Calculated properties

Crystal  Space group  Theory  Result
ScTi5Ga6  C2/m, monoclinic  DFT (r2SCAN)  scandium electric field gradient (Vzz) 0.78 ×10²¹ V/m²; (Vxx − Vyy)/Vzz at the Sc site 0.03; magnitude of e²qQ/h at the Sc site 4.16 MHz; highest zero-field quadrupole resonance frequency of the Sc nuclei 0.892 MHz
SrPbSnBr6  P42nm  r2SCAN+rVV10  bromine 4p occupation number per atom 5.5; VBM-referenced center of mass of the occupied Br 4p partial DOS -2.23 eV
Rb3K2IrO6  C2/m  DFT (r2SCAN)  average Bader charge of Rb 0.83 e; average Bader charge of K 0.83 e; average Bader charge of Ir 2.38 e; average Bader charge of O -1.09 e
Na2Ni3(PO4)2(OH)2  C2/m, monoclinic  r2SCAN+U  magnetization M 0.00 μB/atom
Ba2Sr2PdAu2  C2/m, monoclinic  DFT (r2SCAN)  plasma energy 2.52 eV; root-mean-square Fermi velocity 3.82 ×10⁵ m/s; ρ0λ product 32.8 ×10⁻¹⁶ Ω m²; ωp,min 2.25 eV; max. plasma freq. 2.86 eV; resistivity–mean free path product along the best axis 28.5 ×10⁻¹⁶ Ω m²
Ca2CoPtO6  P-1, triclinic  r2SCAN+U  average Bader charge of Ca 1.61 e; average Bader charge of Co 1.76 e; average Bader charge of Pt 1.77 e; average Bader charge of O -1.13 e
cesium hexafluorozirconate  P-3m1, trigonal  DFT (r2SCAN)  average atomic basin volume of cesium from Bader analysis 33.9 Å^3; average atomic basin volume of zirconium from Bader analysis 9.8 Å^3; average atomic basin volume of fluorine from Bader analysis 16.5 Å^3
MnGa2SbO8  Cmmm, orthorhombic  r2SCAN+U  shear modulus 102 GPa; elastic modulus (E) 264 GPa; Poisson's coefficient ν 0.29; crystallographic density Dx 5.99 g/cm³; bulk modulus (K) 205 GPa; Ranganathan–Ostoja-Starzewski anisotropy index 1.5
Mg2GaO2(BO3)  Pbam  hybrid DFT (HSE06)  theoretical energy band gap 6.08 eV
La(SeO3)F  P21/c, monoclinic  DFT (r2SCAN)  elastic constant C11 94.8 GPa; elastic constant C12 38.0 GPa; elastic constant C13 46.5 GPa; elastic constant C22 123 GPa; elastic constant C23 40.7 GPa; elastic constant C33 113 GPa
NaSr3UO6  R-3c, rhombohedral  r2SCAN+U  nearest-neighbour U–O distance 2.15 Å; nearest-neighbour Sr–O distance 2.47 Å; nearest-neighbour Na–O distance 2.48 Å
Li3Zn2  R-3m  DFT (r2SCAN)  average atomic basin volume of lithium from Bader analysis 3.9 Å^3; average atomic basin volume of zinc from Bader analysis 31.6 Å^3